Computed values

corundum (aluminum(III) oxide), Be_Al center, charge state +3, Be relaxed off-center
functional: DFT (r2SCAN)
off-centre shift of beryllium relative to the lattice site: 0.77 angstrom

zinc-blende indium monoarsenide in F-43m, Be_In center, in the q = -1 charge state
functional: DFT (r2SCAN)
off-centre shift of beryllium relative to the lattice site: 0.00 angstrom

monoclinic hafnium(IV) oxide, Be_Hf center, net charge -2, off-centre Be in the optimised geometry, akin to an interstitial with an adjacent vacancy
functional: DFT (r2SCAN)
off-centre shift of beryllium relative to the lattice site: 1.01 angstrom

zinc-blende ZnSe in F-43m, Be on Zn's site, neutral
functional: DFT (r2SCAN)
remark: a lower structure may have been missed; this charge state may not be the stable one
off-centre shift of beryllium relative to the lattice site: 0.00 angstrom